Within r²SCAN on HSE06 geometries, the Vac_O–W_Hf center in monoclinic hafnium oxide (P2₁/c, no. 14) (charge +1, spin 1/2, on the O site with 4 Hf at a mean 2.20 Å, about C1 symmetry, nucleus: Hf with 6 O at 2.04 to 2.20 Å, 3.4 Å from the atom with the most spin) (remark: hardly checked against measurements for such a metal; the isotropic part lacks core polarization) is found to have a ¹⁷⁷Hf isotropic hyperfine parameter a_iso of -20.9 MHz and a ¹⁷⁷Hf anisotropic hyperfine parameter b (A∥ = a + 2b) of -1.47 MHz.